DFT results

DFT (r2SCAN) predicts that Al on Hf's site next to a vacancy of O in monoclinic HfO2 (P21/c) (on the O site with 3 Hf neighbours at a mean 2.08 Å, net spin 1 μB at charge 0 and 0 μB at charge -1, in a metastable form at charge -1) (remark: the host also self-traps holes; such barriers missed their lab check, and real ones can be far lower) has a hole capture barrier E$_b$ (classical, CCD, initial charge state q = -1) of 2.05 eV.